DFT-LDA run on corundum-type Ga2O3, +0.75% [1-100] uniaxial strain (remark: doubtful) finished: hole mass (harmonic mean over directions) = 1.374 m_e
r²SCAN run on Pb7S6Se (C2/m, No. 12) (remark: doubtful) finished: hole mass (harmonic mean over directions) = 0.148 m_e